Simulation summary

* BaSrPd4Bi4 (C2/m): PET-OMAD-S (machine-learned potential) (remark: without LO-TO splitting) highest optical phonon frequency at Γ 170 cm⁻¹
* InZnGe (F-43m): PBEsol (remark: without LO-TO splitting) highest optical phonon frequency at Γ 140 cm⁻¹